At the r2SCAN level, Pd4La3Ge4 in No. 71 shows an electrons per atom (filled shells, Ge 4s) of 1.4, a band centre from the Fermi level (filled shells, Ge 4s) of -8.76 eV, an electrons per atom (filled shells, Ge 4p) of 2.9 and a band centre from the Fermi level (filled shells, Ge 4p) of -2.70 eV. According to r²SCAN+U, bismuth ferrite (BiFeO3) in No. 167 has an electrons per atom (filled shells, Bi 6s) of 1.8, a band centre from the valence band top (filled shells, Bi 6s) of -8.83 eV, an electrons per atom (filled shells, Bi 6p) of 1.3, a band centre from the valence band top (filled shells, Bi 6p) of -3.87 eV, an electrons per atom (filled shells, Fe 3d) of 5.7 and a band centre from the valence band top (filled shells, Fe 3d) of -5.57 eV. At the r²SCAN+rVV10 level, Sr6SbAs2I3 in No. 12 shows an electrons per atom (filled shells, Sb 5s) of 1.7, a band centre from the valence band top (filled shells, Sb 5s) of -7.49 eV, an electrons per atom (filled shells, Sb 5p) of 5.0, a band centre from the valence band top (filled shells, Sb 5p) of -0.49 eV, an electrons per atom (filled shells, As 4s) of 1.8 and a band centre from the valence band top (filled shells, As 4s) of -8.81 eV. According to r²SCAN+U, grattarolaite (Fe3O7P) has an electrons per atom (filled shells, Fe 3d) of 5.7, a band centre from the valence band top (filled shells, Fe 3d) of -5.29 eV, an electrons per atom (filled shells, P 3p) of 1.0, a band centre from the valence band top (filled shells, P 3p) of -5.36 eV, an electrons per atom (filled shells, O 2p) of 5.1 and a band centre from the valence band top (filled shells, O 2p) of -2.84 eV. At the r2SCAN level, Al13Au9Sr4 in No. 187 shows an electrons per atom (filled shells, Au 5d) of 9.6, a band centre from the Fermi level (filled shells, Au 5d) of -5.67 eV, an electrons per atom (filled shells, Al 3p) of 2.4 and a band centre from the Fermi level (filled shells, Al 3p) of -3.45 eV. At the r2SCAN level, In2PtRhBa in No. 129 shows an electrons per atom (filled shells, In 5s) of 1.3, a band centre from the Fermi level (filled shells, In 5s) of -5.61 eV, an electrons per atom (filled shells, In 5p) of 2.1 and a band centre from the Fermi level (filled shells, In 5p) of -2.79 eV. According to r2SCAN, Zn10Pd2La in No. 69 has an electrons per atom (filled shells, La 5d) of 3.1, a band centre from the Fermi level (filled shells, La 5d) of -2.17 eV, an electrons per atom (filled shells, La 4f) of 0.2, a band centre from the Fermi level (filled shells, La 4f) of -1.92 eV, an electrons per atom (filled shells, Pd 4d) of 9.5 and a band centre from the Fermi level (filled shells, Pd 4d) of -3.32 eV. At the r²SCAN+rVV10 level, CH3N5OZn in No. 57 shows an electrons per atom (filled shells, Zn 3d) of 9.9, a band centre from the valence band top (filled shells, Zn 3d) of -4.87 eV, an electrons per atom (filled shells, C 2p) of 2.0, a band centre from the valence band top (filled shells, C 2p) of -6.90 eV, an electrons per atom (filled shells, O 2p) of 5.3 and a band centre from the valence band top (filled shells, O 2p) of -3.51 eV.